{"formula": "cubic Cs2RuCl6 (cesium hexachlororuthenate(IV))", "sg": "Fm-3m, No. 225", "case": "(110) facet, 7.2 Å thick film", "xc": "r2SCAN+D3(BJ)", "ionization potential [eV]": 5.93}
{"formula": "monoclinic In4GaAs3Sb2(010) slab", "sg": "Cm, No. 8", "case": "4.4 Å thick film", "xc": "DFT-PBEsol", "ionization potential [eV]": 4.99}
{"formula": "GaAlSe2", "case": "isolated sheet", "xc": "DFT-PBEsol", "remark": "doubtful", "ionization potential [eV]": 5.61}
{"formula": "monoclinic Al5P3As2(100) slab", "sg": "C2, No. 5", "case": "17.6 Å thick film", "xc": "DFT-HSE06", "ionization potential [eV]": 5.51}
{"formula": "YAsS4", "sg": "P-1", "case": "sheet, 1 layer", "xc": "HSE06+D3", "ionization potential [eV]": 7.42}
{"formula": "ScTlGeCl6", "case": "(11-20) film, about 10 Å thick (on the ordered crystal's own axes)", "xc": "DFT-r2SCAN", "ionization potential [eV]": 6.94}
{"formula": "PdPS", "sg": "Pbcn", "case": "sheet, 2 layers", "xc": "r2SCAN+rVV10", "ionization potential [eV]": 5.89}
{"formula": "CuAsSe2", "case": "(100)-cut slab, ca. 8 Å thick, in the ordered crystal's own setting", "xc": "DFT-r2SCAN", "ionization potential [eV]": 5.01}
{"formula": "rhombohedral Ga4BP4Sb(11-20) slab", "sg": "R3m, No. 160", "case": "7.6 Å thick film", "xc": "HISS", "remark": "doubtful: this k-mesh is coarse for a metal", "ionization potential [eV]": 5.34}
{"formula": "CaPS3", "case": "isolated sheet", "xc": "DFT-HSE06", "ionization potential [eV]": 7.61}
{"formula": "CaMgGe", "sg": "Pnma", "case": "(001) surface, 4.1 Å film", "xc": "r2SCAN+rVV10", "ionization potential [eV]": 2.62}
{"formula": "InGeS3", "sg": "P-31m", "case": "sheet, 1 layer", "xc": "HISS", "ionization potential [eV]": 7.24}
{"formula": "trigonal PbSnS2(10-10) slab", "sg": "P-3m1, No. 164", "case": "11.9 Å thick film", "xc": "DFT-HSE06", "remark": "doubtful: the cells may differ in a second way, such as a distortion that only some of them made, so their differences needn't come from the stated change", "ionization potential [eV]": 5.14}
{"formula": "orthorhombic SrSn2Te3(010) slab", "sg": "Immm, No. 71", "case": "9.6 Å thick film", "xc": "DFT-r2SCAN", "ionization potential [eV]": 4.28}
{"formula": "rhombohedral HgZn2S2Se(11-20) slab", "sg": "R3m, No. 160", "case": "3.9 Å thick film", "xc": "DFT (LDA)", "ionization potential [eV]": 6.26}
{"formula": "ScAsTe", "case": "(010)-cut slab, thickness t ≈ 8 Å (ordered-cell indices), P substitution at the outermost As sites", "xc": "DFT-HSE06", "ionization potential [eV]": 4.63}
{"formula": "tetragonal LaCoSb2(100) slab", "sg": "P4/nmm, No. 129", "case": "4.3 Å thick film", "xc": "WC", "ionization potential [eV]": 4.13}
{"formula": "rhombohedral Mg2Cd3SSe4(11-20) slab", "sg": "R3m, No. 160", "case": "6.3 Å thick film", "xc": "DFT-r2SCAN", "ionization potential [eV]": 6.04}
{"formula": "hexagonal MgZrSe2(11-20) slab", "sg": "P6_3/mmc, No. 194", "case": "9.3 Å thick film", "xc": "HISS", "ionization potential [eV]": 3.70}
{"formula": "Hf2SSe3", "case": "isolated sheet", "xc": "DFT-r2SCAN", "ionization potential [eV]": 6.04}
{"formula": "tetragonal Cd2ZnSeTe2(100) slab", "sg": "I-4m2, No. 119", "case": "6.6 Å thick film", "xc": "DFT-PBEsol", "ionization potential [eV]": 5.23}
{"formula": "tetragonal Cs2AuH5(100) slab", "sg": "I4mm, No. 107", "case": "12.4 Å thick film", "xc": "DFT-HSE06", "ionization potential [eV]": 3.62}
{"formula": "monoclinic Ga3Al2N2P3(010) slab", "sg": "Cm, No. 8", "case": "3.6 Å thick film", "xc": "HISS", "ionization potential [eV]": 6.65}
{"formula": "monoclinic TlInF3(110) slab", "sg": "C2/m, No. 12", "case": "16.7 Å thick film", "xc": "DFT-r2SCAN", "ionization potential [eV]": 5.92}